formula & symmetry & case & functional & transition level above valence band (-2/-3) [eV] & transition level below conduction band (-2/-3) [eV] \\
\hline
aluminum nitride & P42/mnm & Va_{Al} & r2SCAN with HSE06 band edges & 3.48 & 1.72 \\